Simulation summary

Task: estimate the r²SCAN result for Ba2InGa7 [P-4m2].
Answer: electrons per atom (filled shells, Ga 4s) 1.1, band centre from the Fermi level (filled shells, Ga 4s) -6.37 eV, electrons per atom (filled shells, Ga 4p) 2.3 and band centre from the Fermi level (filled shells, Ga 4p) -3.18 eV